Within r²SCAN with HSE06 band edges, a tungsten-on-niobium substitution in Mg₄Nb₂O₉ in P3̄c1 is found to have a donor level (+1/0) above Ev of 4.30 eV, a donor ionization energy (+1/0) of 0.97 eV, an acceptor ionization energy (0/−1) of 4.64 eV and an acceptor level (0/−1) below Ec of 0.63 eV.
Within r²SCAN, the 197Au Mössbauer parameters of YAuAl₃ in I4mm is found to have an Au quadrupole splitting of -0.43 mm/s, a zz component of the Au electric-field-gradient tensor in its principal axis system of -4.10 ×10²¹ V/m² and an EFG asymmetry (Au) of 0.00.
LaCo₄B in P6/mmm was studied in r²SCAN with spin–orbit coupling, where its magnetic anisotropy energy density equals -1.33 MJ/m³ and its MCA energy equals -0.16 meV per magnetic atom. In experiments on LaCo4B (phase not stated), the magnetic anisotropy constant is 0.65 MJ/m³ (6 K, K1).
A neutral vacancy on the scandium sublattice in ScPdZn in Cmcm (Sc-rich) was studied in r²SCAN (remark: ends as Zn on Sc's site beside a vacancy of Zn), where its total moment difference (final − initial) equals 0.0 Bohr magnetons.
Ag₂HgGeTe₂S₂ in Fmm2 was studied in r²SCAN+rVV10, where its unsigned quadrupole coupling constant (QCC) of Ge equals 7.27 MHz.
Within r²SCAN with spin–orbit coupling, FeNi₃Al₄ in P4/mmm is found to have a m_orb(Fe) for M ∥ a of 0.055 Bohr magnetons and a Fe orbital magnetic moment (spin quantization axis along c) of 0.054 Bohr magnetons.
R-3c IrF3(01-12) on P3221 SiO2(10-10) was studied in r²SCAN+rVV10 with HSE06 band edges, where its band offset VBM(IrF₃) − VBM(SiO₂) equals 2.71 eV and its band offset CBM(IrF₃) − CBM(SiO₂) equals -1.92 eV.
Within r²SCAN, BaIr₆Al₁₂ in R3̄m is found to have a zz component of the Ir electric-field-gradient tensor in its principal axis system of -9.23 ×10²¹ V/m² and an EFG asymmetry (Ir) of 0.68.
Ba2DyPaS6 in P21/c was studied in r²SCAN+rVV10 (remark: 4f levels left out), where its heat of formation with spin-orbit effects included equals -2.324 eV per atom.
Within r²SCAN with spin–orbit coupling, Ca₃Mg₂Ni₂As₄ in P3̄m1 is found to have a magnetic anisotropy energy density of -0.23 MJ/m³ and a MCA energy of -0.17 meV per magnetic atom.
Within r²SCAN with spin–orbit coupling, SrMnBr4 in Cccm is found to have a magnetic anisotropy energy density of 0.014 MJ/m³ and a MCA energy of 0.018 meV per magnetic atom.
A neutral vacancy on the silicon sublattice in Ba₃Ca₂Si₂N₆ in C2/c (Si-rich) was studied in r²SCAN, where its formation energy equals 7.35 eV.
Within r²SCAN with spin–orbit coupling, NiCo₄S₈ in F4̄3m is found to have a magnetic anisotropy energy density of -0.046 MJ/m³ and a MCA energy of -0.058 meV per magnetic atom.
A native boron interstitial in MgB₂C₂ in Cmce was studied in HSE (remark: further charges may be stable), where its transition level (+3/+1) above Ev equals 0.59 eV, its transition level (+3/+1) below Ec equals 1.31 eV, its transition level (+1/−1) above Ev equals 1.07 eV, its transition level (+1/−1) below Ec equals 0.82 eV, its double acceptor level (−1/−2) above Ev equals 1.68 eV and its double acceptor level (−1/−2) below Ec equals 0.21 eV.
Within r²SCAN, melt-quenched amorphous iron-zirconium-boron-phosphorus (65 at.% Fe, 5 at.% Zr, 17 at.% B and 13 at.% P) (remark: a learned potential made the glass; the density missed its lab check) is found to have a mean coordination by solid-angle shells of 11.850 and a mean bond length by solid-angle shells of 2.503 Å.
Within r²SCAN, Sc₂Au₂Al in P4/mbm is found to have a zz component of the Au electric-field-gradient tensor in its principal axis system of 19.9 ×10²¹ V/m² and an EFG asymmetry (Au) of 0.55.